DFT results

| formula | space group | case | theory | remark | result |
|---|---|---|---|---|---|
| In5Al2As7 | P1 | neutral In_As defect (site 6 of 7), 28-atom host supercell | BLYP | doubtful | total magnetization of the cell 0.216 μ_B; highest spin magnetic moment among all atomic sites 0.060 μ_B |
| BaThP2O8 | C2/c | neutral V_O defect (site 1 of 4), 48-atom host supercell | PBE0-1/3 | - | calculated widest band gap in the vicinity of the Fermi level 6.927 eV; calculated HOMO-LUMO gap 6.927 eV |
| MgZn2HgTe4 | I-4 | - | HSE | - | electron effective mass 0.11 m_e |
| Cs3GeF7 | P4/mbm | neutral Cs_i defect, 44-site supercell, all Δμ = 0 relative to the elemental phases | r²SCAN | - | formation enthalpy 2.37 eV |
| Sc2PdAg (110) | P4/mmm | film thickness 7.0 Å | vdW-DF3-opt2 | doubtful: the k-mesh, or the interpolation on it, may be too coarse | near-Fermi-level density of states (DOS, window half-width ≈ 0.2 eV) 0.978 states/eV per atom |
| ZrTa3W8 | P3m1 | - | r²SCAN | - | ΔEf 0.04 eV atom⁻¹ |
| NaLiBe2P2 | P-3m1 | Au substituting for Be, 1 in 8 | r2SCAN+rVV10 | doubtful | substitution energy E_sub 1.47 eV |
| Mg2BiN (11-20) | R-3m | film thickness 8.2 Å | PET-MAD-S 1.6 (machine-learned potential) | - | surface energy σ 1.09 J/m^2 |
| TiCu4 | Pnma | (001) surface, 12.8 Å film | PET-OMAD-S (machine-learned potential) | - | surface energy σ 2.05 J/m^2 |
| TiWMoAl | F-43m | (110) surface, 8.8 Å film | HSE | - | calculated Eg 0.00 eV |
| NiTeO4 | P-1 | neutral O_i defect, 36-atom host supercell | GGA-PBEsol | doubtful: it relaxed to a cell whose proportions differ from the given one's by over 8% | total magnetization of the cell 0.000 μ_B; highest spin magnetic moment among all atomic sites 1.458 μ_B |
| WPd4Au | Pmmm | - | SevenNet-0 (machine-learned potential) | - | lowest zone-center optical phonon frequency (negative if imaginary) 41.37 cm-1 |
| SrAu2Ga2Sn | P-3m1 | (11-20) surface, 4.5 Å film | GGA-PBEsol | - | near-Fermi-level density of states (DOS, window half-width ≈ 0.2 eV) 0.778 states/eV per atom |
| PtPd2Ge4 | R-3m | Ni substituting for Pt, 1 in 4 | GGA-PBEsol | - | near-Fermi-level density of states (DOS, window half-width ≈ 0.4 eV) 0.366 states/eV per atom |
| TiNb5 | C2/m | W substituting for Ti, 1 in 4 | HSE | - | substitution energy E_sub -0.26 eV |
| Mg3Y3Pt2Al (10-10) | P-62m | film thickness 19.3 Å | rVV10 | doubtful | near-Fermi-level density of states (DOS, window half-width ≈ 0.2 eV) 0.752 states/eV per atom |
| ferroelectric lithium metatantalate | R3c | Rh_Ta defect, 1-in-8 replacement | GGA-PBEsol | - | total magnetization of the cell 1.999 μ_B; highest spin magnetic moment among all atomic sites 0.977 μ_B |
| Nb8Mn | I4/mmm | - | PET-OMat-S (machine-learned potential) | - | ΔEf 0.00 eV atom⁻¹ |
| NbW3S6Se2 | Imm2 | neutral W vacancy (next to 3 S and 3 Se), 24-atom cell | rev-vdW-DF2 | - | near-Fermi-level density of states (DOS, window half-width ≈ 0.4 eV) 0.396 states/eV per atom |
| Ca2Pd6As3 | P31m | Sc_Ca defect, 1-in-6 replacement | HSE | - | substitution energy E_sub 0.27 eV |
| MgPbTeSe | P-1 | - | HSE | - | calculated Eg 1.07 eV |
| PbAl2ZrO6 (11-20) | P-3m1 | film thickness 6.9 Å | r2SCAN+rVV10 | - | surface energy σ 0.71 J/m^2 |
| WCrB (100) | Pnma | film thickness 8.8 Å | LDA | - | calculated Eg 0.00 eV |
| Hf3Ti2C2N3 (010) | Imm2 | film thickness 6.7 Å | r2SCAN+SOC | doubtful: it includes the strain energy of another functional's geometry | surface energy σ 1.64 J/m^2 |
| Ag2Zn3Al2 | C2/m | neutral Zn_Ag defect, 28-atom host supercell | SOGGA | - | near-Fermi-level density of states (DOS, window half-width ≈ 0.4 eV) 0.325 states/eV per atom |
| Li2TlBiCl6 | R-3 | neutral V_Cl defect, 30-atom host supercell | HSE | - | average outward displacement of the defect's nearest neighbors 0.112 Å; displacement d_max of the most displaced host atom 0.400 Å |
| KTlCl2 | R-3m | neutral V_Tl defect, 28-site supercell, all Δμ = 0 relative to the elemental phases | HSE | doubtful: it includes the strain energy of another functional's geometry | formation enthalpy 3.13 eV |
| Sr4MnRe3Si4 | I-42m | - | r2SCAN+rVV10 | not the ground state | near-Fermi-level density of states (DOS, window half-width ≈ 0.4 eV) 0.545 states/eV per atom; electron spin polarization in an energy window around EF 3.60 %; highest spin magnetic moment among all atomic sites 3.628 μ_B; mixing energy relative to SrMnSi and SrReSi in the P4/nmm structure -50.46 meV atom⁻¹ |
| ordered Mg0.5Cd0.5I2 | R-3m | Cu_Cd defect, 1-in-4 replacement | DSH | doubtful | calculated widest band gap in the vicinity of the Fermi level 3.982 eV |
| silicon monotelluride | - | free-standing 2D crystal | r2SCAN+D3(BJ)-ATM | - | ionisation energy 4.62 eV |
| FrSnAs (10-10) | P63mc | film thickness 3.7 Å | BEEF-vdW | - | electron affinity 3.24 eV |
| Ga3NPAs | Imm2 | (010) surface, 3.7 Å film | HSEsol | - | calculated Eg 1.35 eV |